First-principles data

1. SnGe2O6 (C2/c), (001) surface, 8.0 Å film: HSE06 calculated band gap 2.59 eV
2. Mg2CdZn3O6 (Pmmm): PBE0@PBE calculated band gap 3.26 eV
3. Si3GeSn2 (Imm2): HSE06@PBE calculated band gap 0.74 eV
4. ordered Sc0.5In0.5N, (11-20) slab, thickness ≈ 7 Å: HSE06 calculated band gap 2.34 eV